DFT (PBE) predicts that TiLi [Pm-3m] has a D(E) averaged from about 0.4 eV below to about 0.4 eV above EF of 1.208 states/eV per atom, a near-EF spin polarization of -16.91 % and a largest single-site spin moment (m_max) of 0.524 Bohr magnetons.
vdW-DF predicts that CuNiSi [No. 216] has a D(E) averaged from about 0.4 eV below to about 0.4 eV above EF of 0.468 states/eV per atom.